Calculated properties

| crystal | space group | system | functional | remark | result |
|---|---|---|---|---|---|
| wurtzite AlN | P63mc | S on N's site next to a vacancy of N, charge +1, spin 1/2, about C1 symmetry, nucleus: N with 4 Al at 1.87 to 1.89 Å, 4.52 Å from the atom with the most spin | DD-PBE0 on HSE06 geometries | - | ¹⁴N isotropic hyperfine coupling constant 18.9 MHz; axial part b of the ¹⁴N hyperfine interaction (A∥ = a$_{iso}$ + 2b) 2.32 MHz; ¹⁴N quadrupole coupling constant e²qQ/h 0.06 MHz; local spin population from Voronoi analysis 0.050 electrons |
| pristine ($\bar{1}$11) facet of m-HfO$_{2}$ | - | N atom (in C9H17N2Zr; bonded to 2 C and Zr, and to Hf of the surface; one of 2 alike) of the adsorbed product of the step ZrCp(NMe2)3 → Zr(C5H5)(NMe2)2* + NMe2*, surface coverage 0.76 nm⁻² | r²SCAN on r²SCAN+rVV10 geometries | the product may have lower forms | ground-state Bader charge of N -1.30 e; QTAIM charge of N in the presence of the core hole, including the hole's charge -1.22 e; Bader electrons gained by the adsorbate upon core-hole creation (overestimates the charge transfer) 0.22; range of initial-state N 1s core-level shifts among like atoms (max − min) 0.15 eV |
| gaseous SiMe(SiH3) | - | name: methyl(silyl)silicon | G0W0@ωB97X-D3(BJ)//ωB97X-D3(BJ) | - | E$_{B}$ of occupied level 1 (numbered from the HOMO, degenerate levels grouped) 8.4 eV; E$_{B}$ of occupied level 2 (numbered from the HOMO, degenerate levels grouped) 10.5 eV; E$_{B}$ of occupied level 3 (numbered from the HOMO, degenerate levels grouped) 12.4 eV; E$_{B}$ of occupied level 4 (numbered from the HOMO, degenerate levels grouped) 14.5 eV; E$_{B}$ of occupied level 5 (numbered from the HOMO, degenerate levels grouped) 15.2 eV; E$_{B}$ of occupied level 6 (numbered from the HOMO, degenerate levels grouped) 17.9 eV |
| monolayer MoS$_{2}$ capped with amorphous SiO$_{2}$ | - | O atom (bonded to 2 Si at 1.62 to 1.65 Å with an angle of 119°; 2.7 Å from the defect's centre; 6.0 Å into the amorphous SiO2 from the other interface) at an O vacancy (charge 0; 7.6 Å into the amorphous SiO2 from the interface) in a stack | HSE06 ΔSCF on HSE06+D3(BJ) geometries | atoms' shifts narrowly missed their lab check; one small model of the interface | O 1s chemical shift from the average binding energy in the bulk-like region of the amorphous SiO$_{2}$ in the absence of the defect -0.26 eV |
| H2 adsorbed on Ni/Si-terminated NiSi(111) precovered with 1.9 (EtCp) per nm² | - | 1.54 nm² cell | rev-vdW-DF2 | - | d(H–H) in the adsorbate 0.75 Å |
| Y/V co-substituted Pca2₁ ZrO$_{2}$ (Y on 6.25% of cation sites, V on 6.25% of cation sites) | - | stress-free, single Zr$_{28}$Y$_{2}$V$_{2}$O$_{64}$ special quasirandom structure, collective polarization reversal through the nonpolar tetragonal intermediate | LDA | the same calculation in r2SCAN+rVV10 missed its lab check; probably an upper bound; real films switch at far lower fields | theoretical intrinsic coercivity from the steepest slope of the polarization-reversal path, forward 12.2 MV/cm; backward intrinsic coercive field (maximum-slope estimate from the switching path) 11.7 MV/cm |
| gaseous RhI | - | name: rhodium monoiodide | binary-encounter-Bethe (BEB) theory on G0W0 levels//ωB97X-D3(BJ) | not checked against measurements | total electron-impact ionization cross section at the peak 12.7 Å²; E(σ$_{max}$) for electron-impact ionization 60 eV |
| reaction Ti(C6H6)2(g) + 2 SiHCl3(g) + 4 H2(g) → TiSi2(s) + 4/3 C6H6(g) + 2 C2H4(g) + 6 HCl(g) | - | - | RPBE//rev-vdW-DF2 | this method missed its lab check, putting depositions too far uphill | E$_{elec}$(products) − E$_{elec}$(reactants) 2.45 eV; reaction free energy at 200 °C with each gas at 1 bar 0.83 eV; reaction free energy at 300 °C with each gas at 1 bar 0.44 eV; reaction free energy at 400 °C with each gas at 1 bar 0.06 eV |
| HfF$_{4}$(100) slab | - | top Hf atom (originally bonded to 6 F) carrying 2 OH (the surface has 2 F fewer), surface unit cell of 1.52 nm² | r²SCAN+rVV10 | - | Hf Bader charge 2.85 e; Σq_Bader over the ligands -1.24 e; outward displacement Δz of the hafnium atom 0.02 Å; d$_{min}$(Hf–surface) 2.04 Å; number of bonds still linking the Hf atom to the surface 4 |
| a-InGaZnO (In:Ga:Zn = 3:2:1) | - | O atom (bonded to 2 In and 1 Zn at 1.96 to 2.12 Å), defect-free, melt-quenched sample 3 | LAK on r²SCAN geometries | such values missed their lab check; a learned potential made the glass | nuclear quadrupole coupling constant C_Q of ¹⁷O 4.89 MHz |
| gaseous ZrCpH3 | - | name: (cyclopentadienyl)trihydridozirconium | G0W0@ωB97X-D3(BJ)//ωB97X-D3(BJ) | not checked against measurements | E$_{B}$ of occupied level 7 (numbered from the HOMO, degenerate levels grouped) 18.1 eV; E$_{B}$ of occupied level 8 (numbered from the HOMO, degenerate levels grouped) 18.6 eV; E$_{B}$ of occupied level 9 (numbered from the HOMO, degenerate levels grouped) 23.1 eV; E$_{B}$ of occupied level 10 (numbered from the HOMO, degenerate levels grouped) 27.6 eV; E$_{B}$ of occupied level 11 (numbered from the HOMO, degenerate levels grouped) 36.7 eV |
| amorphous Ga-Zn-O with Ga:Zn = 1:5 | - | Zn atom (bonded to 4 O and 1 H; to 4 O without the defect; 1.76 Å from the defect) at interstitial H (charge -1; as H on metal; nearest metals Zn at 1.6 Å, Zn at 1.8 Å, Zn at 3.1 Å, Zn at 3.2 Å and Ga at 3.3 Å) | r2SCAN | not checked against measurements; a learned potential made the glass; usually not the lowest form at this charge; without the cell's charged background, about 0.2 eV higher per unit of positive charge; with the core hole its sign may differ | initial-state Zn 1s binding energy relative to the average for zinc in the defect-free film 0.13 eV; initial-state Zn 1s core-level binding energy shift relative to the same atom in the defect-free structure 0.00 eV |
| gas-phase oxidative addition WCp2 + CH4 → WH(CH3)Cp2 | - | - | transition-state theory with Eckart tunneling on ωB97M-V//ωB97X-D3(BJ) | this method missed its lab check on rates; needs a change of spin, so may be far slower; may be far slower at low pressure; a path in another spin may be far faster; strong spin-orbit coupling is left out | log10 of the triplet-channel high-pressure limiting rate coefficient in cm³ molecule⁻¹ s⁻¹ at 100 °C -36.3; log10 of the triplet-channel high-pressure limiting rate coefficient in cm³ molecule⁻¹ s⁻¹ at 200 °C -31.2; log10 of the triplet-channel high-pressure limiting rate coefficient in cm³ molecule⁻¹ s⁻¹ at 300 °C -27.7; log10 of the triplet-channel high-pressure limiting rate coefficient in cm³ molecule⁻¹ s⁻¹ at 400 °C -25.3 |
| bare (10$\bar{1}$0) facet of hexagonal wurtzite ZnO | - | surface Zn atom (bonded to 3 O, and to Cl of the adsorbate; level with the adsorbate-free surface's top heavy atom) beside reacted SiMe3Cl (split into C3H9Si (on O) and Cl (on Zn)), surface coverage 0.75 nm⁻² | r²SCAN+rVV10 | other products may be lower | d$_{min}$(Zn–O) 1.89 Å; longest Zn–O bond length 1.99 Å; zinc–chlorine bond distance to the adsorbate 2.40 Å |
| RhCl(CO)$_{2}$ on the (211) surface of rhodium precovered with 11.2 hydrogen atoms per nm² | - | 1.07 nm² surface supercell | rev-vdW-DF2 | this method missed its lab check on clean surfaces; an adsorbed state may be short-lived; it may split as it lands | ΔE$_{ads}$ relative to the clean surface (positive = weaker adsorption) 0.60 eV |
| H$_{3}$PO$_{4}$-induced splitting of Si(OH)F$_{2}$-OSiH$_{3}$ (SiO$_{2}$ model cluster) at its Si–O bond under aqueous conditions | - | 1 M etchant, 6 more waters treated explicitly, associative channel | LC-ωPBE-D3(BJ)/SMD//B3LYP-D4 | this method missed its lab check | largest free energy barrier at 25 °C measured from the reactants or any preceding minimum 53.6 kJ/mol; lg(k/s⁻¹) per bond from Eyring theory at 25 °C and c(etchant) = 1 mol/L 3.4 |
| zinc-blende SiGe | F-43m | interstitial Mn, an ordered alloy, charge +1, spin 2, about C3v symmetry, nucleus: Si with 4 Ge at 2.39 to 2.46 Å and 1 Mn at 2.52 Å, 2.52 Å from the atom with the most spin, mean of 3 alike | r²SCAN on HSE06 geometries | - | local spin population from Voronoi analysis 0.040 electrons |
| Ru(0001), with a full layer of H in fcc hollows | - | Hf atom (in a molecule with no bond to the surface; bonded to 4 O) of intact adsorbed Hf(OMe)4, coverage 0.99 per nm² | r²SCAN on r²SCAN+rVV10 geometries | - | ground-state Bader charge of Hf 2.57 e |
| reaction Hf(CH3)2Cp2* → Hf(CH3)Cp2* + CH3* on Hf/N-terminated HfN(100) | - | - | harmonic transition-state theory on rev-vdW-DF2 | this method missed its lab check on barriers | log10 of the reverse rate constant in s⁻¹ at 300 °C, per site at unit coverages -0.9; log10 of the reactive sticking coefficient at 300 °C -2.7 |
| amorphous In-Ga-Zn oxide (In:Ga:Zn = 2:1:1) | - | O atom (bonded to 1 In, 2 Ga and 1 Zn; 3.85 Å from the defect) at interstitial H (charge -1; as H on metal; nearest metals In at 1.8 Å, Ga at 1.9 Å, Ga at 2.7 Å, Ga at 3.2 Å and In at 3.2 Å) | LAK on r²SCAN geometries | such values missed their lab check; a learned potential made the glass; the structure isn't a minimum in HSE06; usually not the lowest form at this charge; includes a lasting rearrangement of the glass | nuclear quadrupole coupling constant C_Q of ¹⁷O 3.28 MHz |
| wz-GaN:Mg,Zr with 8.33% Mg and 8.33% Zr as percentages of all cation sites | - | (0001) layer, +2% biaxial strain, one quasi-random Ga$_{40}$Mg$_{4}$Zr$_{4}$N$_{48}$ structure, lowest polarization-inversion path found with no constraint on the path, 48 formula units | r²SCAN+rVV10 | - | V‡ per cation site 24.42 Å^3; ratio of lattice constants c/a at the transition state 1.574; calculated energy band gap (at the transition state) 1.9 eV |
| TiSi grown by thermal ALD on Si-terminated TiSi(210) (indexed with b < c < a) from Ti(N(CH$_{3}$)$_{2}$)4 and SiH$_{3}$CH$_{3}$ in sequence | - | doses: 10 Pa for 2 s then 100 Pa for 10 s, with 5 s purges | a mean-field microkinetic model on RPBE//rev-vdW-DF2 (worse than guessing on published processes) | this model missed its lab check; growth from the precursor alone may be false; the model has no sink for the precursor's carbon, so any that stays limits growth; saturation is unsure, as dense layers rebuild the surface; no growth of TiSi, with solid C favoured; that may be false, as this functional puts deposition too far uphill | net Si growth per cycle at 400 °C 0.00 atoms/nm²; net Ti growth per cycle at 400 °C 0.00 atoms/nm² |
| elemental silicon (Si) | - | selenium–fluorine complex (Se$_{\mathrm{Si}}$–F$_{\mathrm{i}}$), charge 0, spin 1/2, about Cs symmetry, nucleus: F with 1 Si at 1.62 Å, part of the defect, 3.13 Å from the atom with the most spin | r²SCAN on HSE06 geometries | probably depends on the cell's size; sensitive to the k-mesh | local spin population from Voronoi analysis 0.016 electrons |
| (0001)-oriented β-Si$_{3}$N$_{4}$ with 6.0 NH$_{2}$ and 6.0 NH surface species per nm² | - | band of the antisymmetric Si-N stretch of NH bonded to two Si (one mode per cell) at the reacting site after the step N-H* + MoCl5 → N-MoCl4* + HCl, 1.5 nm² supercell | rev-vdW-DF2 | such values missed their lab check in r2SCAN+rVV10; other bonds also changed, which the equation doesn't show; the product may have lower forms; less sure, as it couples to atoms that were held | harmonic frequency 912 cm⁻¹ |